Relaxed structures from a DFT study of Os on In's site in In2O3 (Ia-3); on the In site with 6 O at a mean 2.19 Å

They can include metastable forms, forms that only their symmetry keeps from distorting, and reference structures, such as a clean host or a free molecule. Many lattices were held, and may come from another functional. Learned potentials proposed many of the starting structures, and made any amorphous part.

A supercell with the defect (63 In, 96 O and 1 Os atoms, charge +3), relaxed in HSE06:
160
Lattice="0 -10.157 -10.157 0 -10.157 10.157 -10.157 0 10.157" pbc="T T T"
In -2.21 -10.151 -7.589
In 0 -7.62 -7.264
O -0.976 -11.574 -6.416
O -1.436 -8.813 -6.04
In -2.536 -12.362 -5.076
In -0.003 -10.161 -5.064
O -1.417 -13.895 -4.1
O -3.741 -8.804 -4.105
O -4.14 -11.57 -3.733
O -1.367 -11.132 -3.652
O -0.96 -6.482 -3.741
In -2.196 -15.228 -2.548
In -2.902 -10.157 -2.539
In -2.197 -5.086 -2.53
In -0.063 -17.751 -2.259
In -5.036 -12.753 -2.219
O -6.582 -11.077 -1.507
O -3.721 -14.276 -1.415
O -1.367 -9.182 -1.426
O -0.96 -13.832 -1.337
O -4.14 -8.744 -1.345
O -0.971 -3.645 -1.301
O -1.423 -16.588 -0.989
O -3.742 -11.51 -0.973
O -1.418 -6.419 -0.978
In -0.011 -15.255 0.007
In -5.077 -15.238 0.009
In -2.544 -13.045 0.004
In -7.638 -12.37 0.021
In -0.002 -10.153 -0.013
In -5.071 -10.134 0.023
In -2.537 -7.951 -0.003
In -0.005 -5.096 0.015
In -2.564 -2.897 0.013
In -0.105 -0.091 0.031
O -6.547 -8.806 0.934
O -3.655 -16.574 0.98
O -1.436 -11.501 0.962
O -3.658 -6.419 0.966
O -1.465 -1.371 1.004
O -0.95 -18.907 1.326
O -4.117 -13.805 1.338
O -6.073 -11.553 1.298
O -0.976 -8.74 1.337
O -4.107 -3.656 1.346
O -1.341 -14.267 1.426
O -8.842 -11.113 1.375
O -3.751 -9.173 1.417
O -6.398 -6.027 1.44
O -1.344 -4.117 1.426
In 0 -12.694 2.185
In -5.072 -7.61 2.202
In -0.022 -2.563 2.221
In -2.887 -15.235 2.539
In -2.211 -10.163 2.51
In -7.295 -10.148 2.54
In -2.883 -5.078 2.539
In -5.086 -12.694 2.87
In -0.023 -7.593 2.858
In -5.072 -2.548 2.876
O -3.73 -11.133 3.642
O -6.398 -4.131 3.638
O -4.118 -16.666 3.74
O -1.341 -16.205 3.652
O -6.422 -14.265 3.658
O -9.176 -13.817 3.738
O -8.823 -9.182 3.657
O -6.055 -8.737 3.716
O -4.107 -6.501 3.732
O -1.344 -6.04 3.653
O -3.751 -0.984 3.661
O -0.95 -11.564 3.753
O -3.655 -13.897 4.098
O -6.497 -11.5 4.083
O -1.465 -8.786 4.074
O -8.739 -6.398 4.111
O -3.658 -3.737 4.112
In -0.106 -10.066 5.048
In -7.541 -2.962 5.045
In -2.544 -17.426 5.073
In -5.077 -15.233 5.067
In -0.011 -15.216 5.07
In -7.611 -13.039 5.083
In -2.539 -12.367 5.057
In -5.068 -10.155 5.069
In -7.618 -7.96 5.081
In -2.564 -7.26 5.065
In -5.062 -5.107 5.074
In -0.005 -5.062 5.064
In -5.071 -0.023 5.055
O -6.481 -16.632 6.068
O -1.423 -13.883 6.067
O -8.738 -11.512 6.053
O -3.632 -8.826 6.057
O -6.511 -6.416 6.055
O -6.044 -13.826 6.418
O -4.058 -11.58 6.415
O -9.18 -8.742 6.42
O -0.97 -6.512 6.38
O -6.029 -3.69 6.418
O -3.721 -16.196 6.493
O -8.815 -14.293 6.518
O -1.244 -11.128 6.5
O -6.405 -9.189 6.494
O -3.732 -6.059 6.507
O -8.804 -3.946 6.502
O -6.582 -19.393 6.587
In -5.037 -17.718 7.297
In -10.153 -12.696 7.283
In -0.064 -12.72 7.338
In -5.074 -7.624 7.285
In -7.272 -15.241 7.614
In -7.951 -10.157 7.617
In -2.867 -10.157 7.618
In -7.272 -5.074 7.621
In -5.074 -12.689 7.951
In -10.152 -7.617 7.953
O -8.804 -16.367 8.733
O -3.732 -14.256 8.729
O -6.405 -11.125 8.742
O -1.245 -9.186 8.735
O -8.815 -6.021 8.717
O -9.175 -1.296 8.732
O -6.029 -16.624 8.818
O -9.181 -11.572 8.816
O -4.058 -8.734 8.82
O -6.045 -6.488 8.818
O -8.333 -19.171 8.898
O -6.512 -13.898 9.181
O -3.633 -11.488 9.179
O -8.739 -8.802 9.183
O -6.481 -3.682 9.167
In -7.541 -17.352 10.19
In -5.063 -15.207 10.161
In -7.618 -12.354 10.155
In -5.068 -10.158 10.168
In -2.54 -7.947 10.178
In -7.612 -7.275 10.153
O -8.739 -13.916 11.124
O -8.748 -3.727 11.127
O -6.497 -8.814 11.152
O -9.17 -16.691 11.48
O -6.055 -11.577 11.52
O -9.176 -6.497 11.497
O -8.823 -11.132 11.578
O -3.73 -9.181 11.593
O -6.422 -6.049 11.577
In -5.086 -7.621 12.365
In -7.967 -15.236 12.696
In -7.295 -10.165 12.695
In -7.954 -5.078 12.696
O -9.17 -13.78 13.912
O -8.842 -9.201 13.861
O -6.073 -8.761 13.938
O -6.548 -11.508 14.302
O -8.748 -6.43 14.265
In -7.638 -7.945 15.215
O -8.332 -11.299 16.495
O -9.175 -8.862 16.661
Os -7.895 -10.157 17.775
